Computed values

W2C (space group Pbcn) / RPBE//rev-vdW-DF2 (remark: not checked against measurements) / heat of formation: -0.01 eV atom⁻¹; vs measured: W2C (P-3m1): formation enthalpy -26.4 kJ/mol, or -0.0912 eV/atom (298 K)
Si(100)-(2×1) slab fully H-capped at the dimers, one H per dimer atom, etch step (*Si)2(*SiH)SiF + HF(g) → (*Si)(*SiH)SiF2 + *SiH (HF breaking the Si-Si back bond), 1.18 nm² cell / r²SCAN+rVV10 (remark: this method missed its lab check on barriers) / forward activation barrier starting from the adsorbed reactant: 1.56 eV / energy of the transition state relative to the isolated reactants: 1.17 eV / energy barrier for the back reaction: 2.04 eV
substitutional Sb at a site 3.7 Å below the Rh(100) surface / RPBE on rescaled rev-vdW-DF2 geometries (remark: the same calculation in rev-vdW-DF2 missed its lab check on pure metals) / substitutional incorporation energy (Sb source: gaseous SbH3 minus 3/2 H2, Rh sink: crystalline Rh): -1.32 eV
rutile-type TiO2 with 2 substitutional Al on the Ti sublattice and 1 vacancy on the O sublattice per 16-formula-unit cell, lowest arrangement found, (100) film at +1% biaxial strain, space group P1, the ideal rutile cell's axes, single domain at 0 K and fixed strain / LDA (remark: the same calculation in r2SCAN+rVV10 missed its lab check; the rutile cell can't hold a distortion that may lower it; the cell is polar, so this may be a frozen ferroelectric's response; undoped rutile TiO2 comes out much too soft) / large-signal ε_r (E ⊥ film plane, ±1 MV/cm): 83.6 / P_ind normal to the film (E = 1 MV/cm, stiffer sense): 7.19 μC cm⁻² / electrostatic energy density stored at 1 MV/cm in the dielectrically stiffer direction along the film normal: 3.47 J/cm³
cyclo-[CCCHCHCH] on Si-terminated TaSi2(10-12) / optB88-vdW//rev-vdW-DF2 (remark: the same calculation in rev-vdW-DF2 missed its lab check; the surface itself rearranges) / E_form using CH4 gas and H2 gas as references: 5.40 eV
Hf(NEtMe)4 adsorbed on α-cristobalite SiO2(101) with 2.4 OSiMe3 and 2.4 OH per nm², coverage 0.61 per nm², intact / r²SCAN+rVV10 (remark: not checked against measurements; one of several forms of this termination) / adsorbate binding energy E_b (more negative = stronger binding): -0.72 eV
LaRh2Si2 (space group I4/mmm), r2SCAN structure / r²SCAN + Boltzmann transport with a constant relaxation time (remark: this method missed its lab check on Hall coefficients for a constant mean free path; a component's sign depends on the scattering that is assumed) / ordinary Hall effect (OHE) coefficient in a weak a-axis magnetic field at 295 K (negative for electrons): 5.49 ×10⁻¹⁰ m³/C / low-field ordinary Hall coefficient R_H at 295 K for B ∥ c: 2.32 ×10⁻¹⁰ m³/C / ordinary ⟨R_H⟩ (295 K, B → 0, orientation average): 4.43 ×10⁻¹⁰ m³/C
bare Ru(0001), C atom (in C4CrO4; bonded to O and Cr; one of 2 alike) of reacted Cr(CO)6 (split into C4CrO4 (on Ru) and 2 × CO (on Ru)), coverage 0.99 per nm² / r²SCAN ΔSCF on r²SCAN+rVV10 geometries (remark: not checked against measurements; other products may be lower) / C 1s BE shift (adsorbate-free surface WF added, ref. C bound to O and Cr in Cr(CO)6 gas): -3.21 eV / initial-state part of the C 1s shift (relative to C bonded to O and Cr in gaseous Cr(CO)6, after adding the adsorbate-free surface's work function): -0.73 eV / final-state (screening) part of the C 1s shift (relative to C bonded to O and Cr in gaseous Cr(CO)6, after adding the adsorbate-free surface's work function): -2.48 eV
(In, F) co-substituted perovskite SrTiO3 (1 In on Ti sites and 1 F on O sites per 8 formula units), lowest arrangement found, stress-free, space group P1, pseudocubic axes a ≤ b ≤ c / LDA (remark: not checked against measurements) / a-axis length: 3.883 Å / length of lattice vector b: 3.883 Å / length of lattice vector c: 3.893 Å / V/f.u.: 58.69 Å^3 / ⟨B–X–B⟩ angle (B = octahedral cation, X = bridging anion): 165.9 ° / maximum angular distortion of the unit cell from 90°: 0.2 °
Al0.25Ga0.75N capped with Si3N4 on its polar surfaces, Si atom (bonded to 5 N at 1.81 to 1.92 Å; 3.1 Å into the amorphous Si3N4 from the interface at the N face (000-1) of Al0.25Ga0.75N) in a stack / HSE06 ΔSCF (remark: atoms' shifts narrowly missed their lab check; one small model of the interface; the frozen core made Si's shifts 12% too large in test molecules) / Si 2p chemical shift from the average binding energy in the bulk-like region of the amorphous Si3N4: 0.29 eV
bare Mo(110), surface Mo atom (bonded to 10 Mo, and to Cl of the adsorbate; level with the adsorbate-free surface's top heavy atom; one of 4 alike) beside reacted SiCl2 (split into Si (on Mo) and 2 × Cl (on Mo)), coverage 0.89 per nm² / r²SCAN+rVV10 (remark: other products may be lower) / lower end of the Mo–Mo bond-length range: 2.65 Å / longest Mo–Mo bond: 3.17 Å / surface–adsorbate Mo–Cl bond length: 2.49 Å
gaseous IrBr, name: iridium monobromide / B2GP-PLYP-D3(BJ)//ωB97X-D3(BJ) (remark: not checked against measurements; includes a large, rough spin-orbit shift; a ground state's spin is unsure) / adiabatic electron affinity: 1.94 eV / vertical detachment energy of the anion: 2.11 eV
one additional Cl atom incorporated in an amorphous Ti35Si22N43 matrix, mean over cells, without zero-point energy / r2SCAN (remark: not checked against measurements; the chain of hops may not join up in DFT; for H in metallic glasses such barriers are mostly above the measured ones; a learned potential made the glass) / activation energy for permeation per atom relative to Cl2 gas: 2.27 eV
polar orthorhombic (Pca21) HfO2, (101) film at 0% biaxial strain, lowest unconstrained path found for polarization reversal in 32 formula units / r²SCAN+rVV10 (remark: not checked against measurements) / polarization reversal barrier: 61.2 meV per formula unit
the gas-phase reaction PH2(iPr) → PH2 + iPr / PBE0-D3(BJ) / bond dissociation enthalpy, ΔH_298: 270.3 kJ/mol / molar reaction entropy Δ_rS_m at 298 K and 1 bar: 176 J/(mol K)
NiSi(010) (clean surface, Pnma indexing, b = shortest axis), Cl atom (bonded to Al, and to Si of the surface) of intact adsorbed AlMe2Cl, coverage 0.89 per nm² / r²SCAN ΔSCF on r²SCAN+rVV10 geometries (remark: its lab check passed, but had no case like this; the thin slab distorts; the surface is metastable, as it has a lower form; at best metastable, as a reacted form is lower) / Fermi-referenced Cl 2p3/2 XPS binding energy calibrated to a single measured peak: 199.41 eV
rutile TiO2 with 4 F for O and 1 Ti vacancy in 16 formula units, lowest arrangement found, stress-free, space group P1, the ideal rutile cell's axes a ≤ b / r²SCAN+rVV10 (remark: not checked against measurements; the cell is polar, so this may be a frozen ferroelectric's response; undoped rutile TiO2 comes out much too soft; includes local shifts around the defects) / ionic polarization P_ion (nominal charges): 7.6 μC cm⁻²
Ir(111) surface with a 1/4 ML (2×2) oxygen overlayer in fcc hollow sites, Cl atom (bonded to 2 Ir of the surface) of reacted SiCl4 (split into Cl3Si (on Ir and O) and Cl (on Ir)), coverage 0.98 per nm² / r²SCAN+rVV10 (remark: other products may be lower) / length of the Cl-Ir bond to the substrate: 2.44 Å / height above the topmost non-hydrogen atom of the adsorbate-free surface: 0.8 Å
one Hf atom on free-standing monolayer h-BN with a six-atom hole (one ring) whose 6 rim atoms each carry one H / RPBE on r²SCAN+rVV10 geometries (remark: the same calculation in r2SCAN+rVV10 missed its lab check; a lower state that displaces an atom of the sheet isn't counted) / binding strength at the deepest site, measured from the isolated atom (positive if bound): 0.51 eV / energy of the most strongly bound site measured from the adatom state on the pristine sheet: -0.39 eV
amorphous InGaZnO4 (cooled at 3 K/ps), O atom (bonded to 2 Ga and 1 Zn at 1.84 to 1.94 Å), defect-free, quenched sample 2 / HSE06 on r²SCAN geometries (remark: such values missed their lab check; a learned potential made the glass; the sign means little, as η is near 1) / ¹⁷O quadrupole coupling constant (C_Q): 4.93 MHz
a-In-Ga-O (cation ratio In:Ga = 1:1), O atom (neighbours Ga at 1.83 Å (which has 4 O), In at 2.15 Å (6 O), In at 2.17 Å (6 O)), defect-free, quenched sample 3, 1 eV broadening, energy scale calibrated to ZnO's measured peak / r²SCAN with a full core hole (remark: such values missed their lab check; a learned potential made the glass) / oxygen K-edge XAS onset (0.25 Mb cross-section threshold): 531.93 eV / center of gravity of the O K-edge absorption from 528 to 548 eV: 538.04 eV / E_peak (O K-edge XAS, peak 1 of 2): 534.1 eV / O K-edge absorption peak energy (2nd of 2 peaks): 540.5 eV
amorphous Si3N4 with 4.3 NH2 and 4.3 NH per nm², reaction MoF6 → MoF5* + F* at a full inhibitor layer of acetic acid (bound by AcOH + NH2* → C2H3O2* + NH3; 4.3 per nm²), less one molecule per cell,, 1.16 nm² cell / r²SCAN+rVV10 (remark: one patch of a glass that a learned potential made; the slab has a lower form) / QTAIM charge of the reacting Si atom at the transition state: 3.22 e / QTAIM charge of the reacting N atom at the transition state: -1.62 e / QTAIM charge of the reacting Mo atom at the transition state: 3.06 e / QTAIM charge of the reacting F atom at the transition state: -0.81 e
MgF2(110), reaction Mg* + 2 F* + SiH4(g) → Mg vacancy + MgHF(g) + SiH3F(g) at a top Mg atom (originally bonded to 5 F), 1.58 nm² cell / RPBE//r²SCAN+rVV10 (remark: r2SCAN+rVV10 missed its lab check on which materials etch) / overall energy of reaction per atom etched: 4.94 eV
Al-terminated Al3Ti(110) with additional Al adatoms on top, 1.4 nm² cell / r²SCAN+rVV10//rev-vdW-DF2 (remark: not checked against measurements; lies above a mixture of thinner and denser layers in rev-vdW-DF2) / integral formation energy per adsorbate at 8.6 nm⁻², Al(s) reference: 0.04 eV / integral formation energy per adsorbate at 10.7 nm⁻², Al(s) reference: 0.02 eV / integral formation energy per adsorbate at 12.9 nm⁻², Al(s) reference: 0.03 eV / integral formation energy per adsorbate at 15.0 nm⁻², Al(s) reference: 0.03 eV
an isolated pair of neutral Ne and Tl atoms, lowest electronic state found, spin-unrestricted / scalar-relativistic r²SCAN / excess of α over β electrons at an interatomic distance of 0.25 Å: 3 / excess of α over β electrons at an interatomic distance of 0.3 Å: 3 / excess of α over β electrons at an interatomic distance of 0.35 Å: 3 / excess of α over β electrons at an interatomic distance of 0.4 Å: 3 / excess of α over β electrons at an interatomic distance of 0.45 Å: 3 / excess of α over β electrons at an interatomic distance of 0.5 Å: 3
OH-terminated amorphous Al2O3 (7.2 OH nm⁻²), reaction O-H* + Hf(NMe2)4 → O-Hf(NMe2)3* + HNMe2 (Hf(NMe2)4 = tetrakis(dimethylamido)hafnium) at a full inhibitor layer of (dimethylamino)trimethylsilane (bound by SiMe3(NMe2) + H* → SiC3H9* + C2H7N; 2.7 per nm²), less one molecule per cell,, 1.11 nm² cell, gas at 10 Pa / transition-state theory on HSE06-D3(BJ)//r²SCAN+rVV10 (remark: not checked against measurements; one patch of a glass that a learned potential made; the slab has a lower form; with estimated vibrations) / log10 of the net rate per site in s⁻¹ at 150 °C, for this reaction in the absence of competing ones: 2.4 / log10 of the net rate per site in s⁻¹ at 250 °C, for this reaction in the absence of competing ones: 0.7 / log10 of the net rate per site in s⁻¹ at 350 °C, for this reaction in the absence of competing ones: -0.5
wurtzite ZnO alloyed with Mg at 33.3% of the cation sites, (0001) film at +1% biaxial strain, one quasi-random Zn32Mg16O48 cell / PBEsol (remark: not checked against measurements) / cell length a: 3.277 Å / unit-cell dimension along the c axis: 5.121 Å
TiAl2 (space group I41/amd), r2SCAN structure / HSE06 + Boltzmann transport with a constant mean free path (remark: the same calculation in r2SCAN missed its lab check; so anisotropic that a polycrystal's value can lie far from the mean) / ordinary Hall effect (OHE) coefficient in a weak a-axis magnetic field at 295 K (negative for electrons): -0.855 ×10⁻¹⁰ m³/C / low-field ordinary Hall coefficient R_H at 295 K for B ∥ c: -1.57 ×10⁻¹⁰ m³/C / ordinary ⟨R_H⟩ (295 K, B → 0, orientation average): -1.09 ×10⁻¹⁰ m³/C
Cu2O(100) with a bridging OH density of 5.6 nm⁻², as a model of the native oxide on Cu, reaction O-H* + MoCl5 → O-MoCl4* + HCl at a full inhibitor layer of bis(dimethylamino)dimethylsilane (bound by SiMe2(NMe2)2 + H* → SiC4H12N* + C2H7N; 1.4 per nm²), 1.43 nm² cell, gas at 10 Pa / transition-state theory on rev-vdW-DF2//r²SCAN+rVV10 (remark: not checked against measurements; an unconfirmed saddle; with estimated vibrations) / log10 of the net rate per site in s⁻¹ at 250 °C, for this reaction in the absence of competing ones: 4.1 / log10 of the net rate per site in s⁻¹ at 400 °C, for this reaction in the absence of competing ones: 4.1 / log10 of the net rate per site in s⁻¹ at 550 °C, for this reaction in the absence of competing ones: 4.0
decomposition of chemisorbed or physisorbed AlBr2Cl to surface-bound AlBrCl and Br on Al/Sc-terminated Al3Sc(111) / harmonic transition-state theory on optB88-vdW//rev-vdW-DF2 (remark: the same calculation in rev-vdW-DF2 missed its lab check on barriers) / log10 k_fwd (s⁻¹) at 200 °C: 11.1 / log10 k_fwd (s⁻¹) at 300 °C: 11.4 / log10 k_fwd (s⁻¹) at 400 °C: 11.5 / log₁₀(k_−1/s⁻¹), reverse step, per site with θ = 1 for each reacting adsorbate, T = 300 °C: 9.6 / log10 of the reactive sticking coefficient at 300 °C: 0.0
zinc- and silicon-codoped wurtzite Al0.67Sc0.33N, with 2.08% and 2.08% of cation sites occupied, respectively, stress-free, one quasi-random Al30Sc16SiZnN48 cell, single domain / r²SCAN+rVV10 (remark: this method missed its lab check) / piezo coefficient d33: 22.3 pm/V / piezo coefficient d31: -8.1 pm/V / piezo coefficient d15: -2.5 pm/V / d33,f of a substrate-clamped film along the c axis: 12.08 pm/V
a free-standing (-101) film of 8 cation layers cut from monoclinic (P21/c) Hf0.5Zr0.5O2, Hf and Zr in alternate planes, with 4 H2O taken up on each face per 35 Å² cell / r²SCAN on r²SCAN+rVV10 geometries (remark: not checked against measurements) / formation energy relative to monoclinic P21/c bulk and gas-phase H2O at 0 K: -169.3 meV per cation